## PbSn(BO3)2 [R-3, No. 148]
G0W0 from r²SCAN (with r²SCAN's spin-orbit coupling added) results
computed lowest direct energy gap at the G0W0 level including spin–orbit interaction: 6.27 eV
computed G₀W₀+SOC gap difference Eg(direct) − Eg(fundamental): 0.67 eV

## Mn2Pd7Sn3 [P-3m1]
r²SCAN results
remark: the magnetic order is undecided
largest local moment: 4.17 Bohr magnetons
net magnetization: 0.53 T
absolute value of the spin polarization at EF: 5 %
energy of the lowest non-ferromagnetic order relative to the ferromagnetic state: 7 meV per magnetic atom

## (0 1 0) TiV2N surface [C222_1, No. 20]
the study of a molecule's splitting in DFT (r²SCAN, on a path from the gas that only a learned potential relaxed) results
remark: on the V2N side of (010)
r2SCAN H2(g) dissociative chemisorption barrier: 0 eV

## shandite Rh3Tl2S2
r²SCAN+rVV10 results
heat of formation: -0.41 eV atom⁻¹

## CsAuTe2Se [C2/c, No. 15]
HSE results
computed E_gap: 1.27 eV

## Ta2MoS6 [Cm]
optB86b-vdW results
magnetic moment per atom: 0.00 μB per atom

## Y3AlO6 [Cmc2_1, No. 36]
r²SCAN+rVV10, averaged at 300 K results
mean hole effective mass mh*: 1.98 m₀

## InVO4 (indium orthovanadate) [Cmcm, No. 63], gap: HSE06
the Bethe-Salpeter equation (on r²SCAN's bands) results
lowest singlet exciton binding energy from the Bethe–Salpeter equation: 1.385 eV
E(first non-dark singlet) − E(S1): 0.000 meV
energy of the lowest singlet exciton relative to the lowest triplet: 438.0 meV

## Bi3B5O12 [Pnma]
r²SCAN+rVV10 results
exfoliation energy: 70.13 meV Å⁻²

## BiZn2VO6 [P-1], gap: HSE06, wavelength: 589, thickness: 500
an independent-particle absorption spectrum with spin-orbit coupling (r²SCAN, with HSE06's shift) results
computed absorption onset relative to the band gap with spin–orbit coupling: 0.03 eV
refractive index at 589 nm including spin-orbit coupling: 2.22
Δn (589 nm, with SOC): 0.063

## Co5Ni7 [P4/mmm]
r²SCAN results
ρ: 9.20 g/cm3
energy relative to competing phases: 18 meV per atom
crystal binding energy relative to isolated atoms: 4.69 eV atom⁻¹
density of states at the Fermi energy: 0.83 per eV per atom

## BaGa2Se4 [Cccm, No. 66]
r²SCAN results
computed E_gap: 2.28 eV

## CuAu6Al2 [Fmmm]
r²SCAN+rVV10 results
ρ: 15.07 g/cm3
energy relative to competing phases: -3 meV per atom
crystal binding energy relative to isolated atoms: 4.06 eV atom⁻¹
density of states at the Fermi energy: 0.27 per eV per atom

## Ag2Al2TeS3 [C2, No. 5]
HSE results
computed smallest direct gap: 2.64 eV
computed E_gap with SO coupling: 2.53 eV

## Gd(SH)S [R-3m, No. 166]
r²SCAN+rVV10 results
K0: 34 GPa

## (20-21) LaPt4Ga6 surface [P-6m2, No. 187]
r²SCAN+rVV10 results
E_surf: 1.35 J m-2